DFT results

Q: What does hybrid DFT (HSE06) give for Sr3Ga2SnGe (Imm2) (remark: without LO-TO splitting)?
A: The highest phonon wavenumber at q = 0 (without LO–TO splitting) is 255 cm-1.

Q: What does DFT-PBEsol give for zincblende BeS (-1% uniaxial deformation along [110]) (remark: without LO-TO splitting)?
A: The highest phonon wavenumber at q = 0 (without LO–TO splitting) is 583 cm-1.

Q: What does DFT (r2SCAN) give for ordered AlP$_{0.75}$As$_{0.25}$ (Amm2) ((010) plane strained biaxially by -4.5%) (remark: without LO-TO splitting)?
A: The highest phonon wavenumber at q = 0 (without LO–TO splitting) is 471 cm-1.

Task: estimate the r²SCAN+rVV10 result for TiMoTe$_{4}$ (Pmmn) (remark: without LO-TO splitting).
Answer: highest phonon wavenumber at q = 0 (without LO–TO splitting) 284 cm-1

Task: estimate the SevenNet-0 (machine-learned potential) result for NbRu2Al (Fm-3m) (+1.5% uniaxial strain along [111], other dimensions held) (remark: without LO-TO splitting).
Answer: highest phonon wavenumber at q = 0 (without LO–TO splitting) 266 cm-1

Q: What does hybrid DFT (HSE06) give for NiAgAl$_{2}$ (R3m) (remark: without LO-TO splitting)?
A: The highest phonon wavenumber at q = 0 (without LO–TO splitting) is 350 cm-1.

Task: estimate the DFT (r2SCAN) result for LaAlBr$_{6}$ (Fm$\bar{3}$m) (remark: without LO-TO splitting).
Answer: highest phonon wavenumber at q = 0 (without LO–TO splitting) 257 cm-1

Q: What does hybrid DFT (HSE06) give for Cs$_{2}$BaCl$_{4}$ (I4/mmm) (remark: without LO-TO splitting)?
A: The highest phonon wavenumber at q = 0 (without LO–TO splitting) is 217 cm-1.

Q: What does DFT-PBEsol give for TiTaSi (P4/nmm) (remark: without LO-TO splitting)?
A: The highest phonon wavenumber at q = 0 (without LO–TO splitting) is 389 cm-1.

Task: estimate the SG4 result for In6P3AsSb2 (P3m1) (-0.5% uniaxial strain along [1-100]) (remark: without LO-TO splitting).
Answer: highest phonon wavenumber at q = 0 (without LO–TO splitting) 310 cm-1

Task: estimate the DFT-PBEsol result for Sc$_{5}$GaN$_{6}$ (P2/m) (remark: without LO-TO splitting).
Answer: highest phonon wavenumber at q = 0 (without LO–TO splitting) 659 cm-1

Task: estimate the hybrid DFT (HSE06) result for V2Cr3 (I4/mmm) (remark: without LO-TO splitting).
Answer: highest phonon wavenumber at q = 0 (without LO–TO splitting) 373 cm-1

Q: What does DFT (r2SCAN) give for Y$_{2}$MnRe$_{3}$Al$_{4}$C$_{2}$ (Fmmm) (remark: without LO-TO splitting)?
A: The highest phonon wavenumber at q = 0 (without LO–TO splitting) is 808 cm-1.

Task: estimate the PET-OMat-S+D3(BJ) (machine-learned potential) result for La$_{2}$H$_{2}$ClI$_{3}$ (P3m1) (remark: without LO-TO splitting).
Answer: highest phonon wavenumber at q = 0 (without LO–TO splitting) 957 cm-1

Task: estimate the DFT (r2SCAN) result for K$_{2}$ZnS$_{2}$ (Ibam) (remark: without LO-TO splitting).
Answer: highest phonon wavenumber at q = 0 (without LO–TO splitting) 305 cm-1

Task: estimate the DFT (r2SCAN) result for CaSe$_{3}$ (Pc) (remark: without LO-TO splitting).
Answer: highest phonon wavenumber at q = 0 (without LO–TO splitting) 258 cm-1

Q: What does DFT (r2SCAN) give for VPt$_{5}$ (Cmmm) (remark: without LO-TO splitting)?
A: The highest phonon wavenumber at q = 0 (without LO–TO splitting) is 220 cm-1.

Q: What does PET-OMAD-S (machine-learned potential) give for Zn$_{2}$Y$_{2}$Cu$_{2}$As$_{3}$P (Cm) ((001) plane strained biaxially by +2%) (remark: without LO-TO splitting)?
A: The highest phonon wavenumber at q = 0 (without LO–TO splitting) is 289 cm-1.

Task: estimate the DFT (LDA) result for Cd2Zn2SeS3 (C2) (remark: without LO-TO splitting).
Answer: highest phonon wavenumber at q = 0 (without LO–TO splitting) 327 cm-1

Task: estimate the DFT (r2SCAN) result for ZrNi$_{6}$Al (P4/mmm) (remark: without LO-TO splitting).
Answer: highest phonon wavenumber at q = 0 (without LO–TO splitting) 339 cm-1

Q: What does SG4 give for CsInS$_{2}$ (I$\bar{4}$m2) (remark: without LO-TO splitting)?
A: The highest phonon wavenumber at q = 0 (without LO–TO splitting) is 285 cm-1.

Q: What does HSE06+D3(BJ) give for ZrSn2S3Se3 (P3m1) (remark: without LO-TO splitting)?
A: The highest phonon wavenumber at q = 0 (without LO–TO splitting) is 349 cm-1.

Q: What does PET-MAD-S 1.6 (machine-learned potential) give for LuCuSn (P6$_{3}$mc) (remark: without LO-TO splitting)?
A: The highest phonon wavenumber at q = 0 (without LO–TO splitting) is 183 cm-1.

Task: estimate the PET-OMat-S (machine-learned potential) result for PtSTe (F$\bar{4}$3m) (remark: without LO-TO splitting).
Answer: highest phonon wavenumber at q = 0 (without LO–TO splitting) 334 cm-1

Task: estimate the hybrid DFT (HSE06) result for Ti$_{3}$SiC (Pm$\bar{3}$m) (remark: without LO-TO splitting).
Answer: highest phonon wavenumber at q = 0 (without LO–TO splitting) 721 cm-1

Q: What does PBE0+SOC give for CsCuSe (Cmcm) (+2.4% uniaxial deformation along [100]) (remark: without LO-TO splitting)?
A: The highest phonon wavenumber at q = 0 (without LO–TO splitting) is 327 cm-1.

Task: estimate the PET-OMat-S (machine-learned potential) result for SrCaZn (P4/nmm) (remark: without LO-TO splitting).
Answer: highest phonon wavenumber at q = 0 (without LO–TO splitting) 204 cm-1

Task: estimate the MACE-MPA-0 (machine-learned potential) result for In2Ti2O7 (C2/m) (-3% biaxial strain in the (001) plane, other dimensions held) (remark: without LO-TO splitting).
Answer: highest phonon wavenumber at q = 0 (without LO–TO splitting) 879 cm-1

Task: estimate the hybrid DFT (HSE06) result for Ti$_{2}$ZrNi (P4/mmm) (remark: without LO-TO splitting).
Answer: highest phonon wavenumber at q = 0 (without LO–TO splitting) 257 cm-1

Task: estimate the PET-OMAD-S (machine-learned potential) result for NaLiTa$_{2}$S$_{4}$ (P$\bar{3}$m1) ((0001) plane strained biaxially by -1.5%) (remark: without LO-TO splitting).
Answer: highest phonon wavenumber at q = 0 (without LO–TO splitting) 382 cm-1

Task: estimate the PET-MAD-S 1.6 (machine-learned potential) result for Zr4TiNb3Ge4 (I-42m) (remark: without LO-TO splitting).
Answer: highest phonon wavenumber at q = 0 (without LO–TO splitting) 297 cm-1

Q: What does PET-OMat-S (machine-learned potential) give for half-Heusler ZrNiGe (F$\bar{4}$3m) ((001) plane strained biaxially by +1.5%) (remark: without LO-TO splitting)?
A: The highest phonon wavenumber at q = 0 (without LO–TO splitting) is 240 cm-1.